Simulation summary

Cu₂O(100) with bridging OH at an areal density of 5.6/nm², standing in for copper's native oxide, bis(ethylcyclopentadienyl)ruthenium adsorbed on a full inhibitor layer of butanethiol (bound by BuSH + OH* → C4H9S* + H2O; 5.6 per nm²), less one molecule per cell,, 1.43 nm² cell
functional: transition-state theory on rev-vdW-DF2//r2SCAN+rVV10
remark: not checked against measurements; with estimated vibrations
log10(k_des/s⁻¹) for molecular desorption at 150 °C: 12.3

(2×1)-reconstructed Si(100) surface with each dimer atom capped by a single F, etch step (*Si)2(*SiF)SiF + CF2(g) → (*Si)2SiF-CF2-*SiF (CF2 inserting into the Si-Si dimer bond), 1.18 nm² cell
functional: transition-state theory on HSE06-D3(BJ)//r2SCAN+rVV10
remark: r2SCAN+rVV10 missed its lab check on barriers; a barrierless path may exist
log10 of the reaction rate per free site in s⁻¹ from the gas phase at 1 Torr and 25 °C: 0.6
log10 of the reaction rate per free site in s⁻¹ from the gas phase at 1 Torr and 250 °C: 1.1
log10 of the reaction rate per free site in s⁻¹ from the gas phase at 1 Torr and 600 °C: 1.5
log₁₀ of the surface reaction rate constant k (s⁻¹) from the adsorbed state at 25 °C: 7.8
log₁₀ of the surface reaction rate constant k (s⁻¹) from the adsorbed state at 250 °C: 9.8